Computed values

Calculations on Te (Pm-3m) (started as Pmma) with PBE+D3(BJ) yield a density of states within about 0.4 eV of the Fermi level of 0.576 states/eV per atom and an energy relative to the Pm-3m structure of -0.47 meV/atom.

With r²SCAN, we obtain for WS2 (Pa-3) (at 0.5 GPa) a density of states within about 0.4 eV of the Fermi level of 1.004 states/eV per atom.

With optB88-vdW, we obtain for CsTlNb2O7 (P4/mmm) (at 4 GPa) a density of states within about 0.4 eV of the Fermi level of 0.260 states/eV per atom.

Calculations on Sn (P4/nmm) (+1% uniaxial strain along [001]) with WC yield a density of states within about 0.4 eV of the Fermi level of 0.514 states/eV per atom.

Calculations on W2VN3 (Pmn2_1) with SCAN yield a density of states within about 0.4 eV of the Fermi level of 0.503 states/eV per atom.

Calculations on TaNbO4 (P-42_1m) (+0.75% shear strain between [001] and [100]) with PBE yield a density of states within about 0.4 eV of the Fermi level of 0.457 states/eV per atom, an energy relative to the unstrained cell of 0.197 meV/atom and a shear stress of 0.704 GPa.

Calculations on Ta3CN2 (Amm2) (+2.25% uniaxial strain along [010]) with rev-vdW-DF2 yield a density of states within about 0.4 eV of the Fermi level of 0.233 states/eV per atom.

With PBE, we obtain for TaWMo2Se8 (Pmm2) (remark: doubtful) a density of states within about 0.4 eV of the Fermi level of 0.273 states/eV per atom.

With PBE, we obtain for Hf3SnTe8 (P-3m1) a density of states within about 0.4 eV of the Fermi level of 0.346 states/eV per atom.

Calculations on Co3Ni4Ge4 (P3m1) with AM05 yield a density of states within about 0.4 eV of the Fermi level of 0.835 states/eV per atom.

With TPSS, we obtain for Sn5Si6 (C2/c) (at 8 GPa) a density of states within about 0.4 eV of the Fermi level of 0.437 states/eV per atom.

Calculations on TaMo2ReS8 (Pmm2) (-0.5% biaxial strain in the (010) plane) with r2SCAN+D3(BJ) yield a density of states within about 0.4 eV of the Fermi level of 0.370 states/eV per atom, an energy relative to the unstrained cell of 0.849 meV/atom and a mean in-plane stress, positive in tension of -1.349 GPa.